Calculated properties

1. cluster of 6 cobalt atoms on a silanized, (101)-oriented α-cristobalite SiO2 substrate with 2.4 trimethylsilyloxy and 2.4 OH groups per square nanometre, without surface reaction: HSE06+D3(BJ)//r2SCAN+rVV10 (remark: the same calculation in r2SCAN+rVV10 missed its lab check; may include a change of the surface itself; an atom lies within the surface; a lower flat form between the capping groups may have been missed; rests on an intact structure that is metastable against reacting with the surface; the program warned about an electronic state; the flat form may be barely stable, or a saddle; the flat form isn't level) flat-lying to heaped or upright conversion energy -1.99 eV
2. supported 5-atom In cluster on adsorbate-free C54-TiSi2(001), without surface reaction: RPBE (remark: the same calculation in r2SCAN+rVV10 missed its lab check; the thin slab distorts; the surface is metastable, as it has a lower form) flat-lying to heaped or upright conversion energy 0.27 eV
3. a 3-atom W cluster on TiN(111), with a full layer of NH in the places of the next N, unreacted with the surface: RPBE (remark: the same calculation in r2SCAN+rVV10 missed its lab check; rests on an intact structure that is metastable against reacting with the surface; an idealized termination) flat-lying to heaped or upright conversion energy -0.57 eV
4. Au_6 on single-layer MoSe2, without surface reaction: DFT (PBEsol) (remark: the same calculation in r2SCAN+rVV10 missed its lab check; the flat form isn't level) flat-lying to heaped or upright conversion energy -0.14 eV
5. a 4-atom Bi cluster on 4H-SiC(0001), with one H on each top Si atom, unreacted with the surface: HSE06+D3(BJ)//r2SCAN+rVV10 (remark: the same calculation in r2SCAN+rVV10 missed its lab check) flat-lying to heaped or upright conversion energy -1.55 eV
6. 5-atom niobium cluster on an unsupported MoS2 monolayer with one out of 16 upper-layer S atoms missing, without surface reaction: DFT (PBEsol) (remark: the same calculation in r2SCAN+rVV10 missed its lab check; rests on an intact structure that is metastable against reacting with the surface; the flat form isn't level) flat-lying to heaped or upright conversion energy -0.44 eV
7. a 5-atom Sn cluster on Si(111), with one CH3 on each top Si atom, unreacted with the surface: DFT (PBEsol) (remark: the same calculation in r2SCAN+rVV10 missed its lab check; may include a change of the surface itself; the flat form isn't level) flat-lying to heaped or upright conversion energy -1.10 eV
8. adsorbed zinc cluster of 2 atoms on clean TiC(100), without surface reaction: r2SCAN+rVV10 (remark: this method missed its lab check) flat-lying to heaped or upright conversion energy 0.71 eV
9. In_3 on single-layer MoTe2, without surface reaction: DFT (PBEsol) (remark: the same calculation in r2SCAN+rVV10 missed its lab check) flat-lying to heaped or upright conversion energy 0.42 eV
10. Mo_4 on clean monoclinic ZrO2(-111), without surface reaction: r2SCAN+rVV10 (remark: this method missed its lab check) flat-lying to heaped or upright conversion energy 0.17 eV
11. 2-atom Re cluster on the β-Si3N4(10-10) surface terminated by 4.5 NH2 and 4.5 NH per nm², without surface reaction: HSE06+D3(BJ)//r2SCAN+rVV10 (remark: the same calculation in r2SCAN+rVV10 missed its lab check; may include a change of the surface itself; the flat form isn't level) flat-lying to heaped or upright conversion energy 0.11 eV
12. 6-atom cobalt cluster supported on the bare (10-10) surface of wurtzite ZnO, without surface reaction: DFT (PBEsol) (remark: the same calculation in r2SCAN+rVV10 missed its lab check; a larger cell may hold a lower, longer shape; rests on an intact structure that is metastable against reacting with the surface; the flat form isn't level) flat-lying to heaped or upright conversion energy -0.05 eV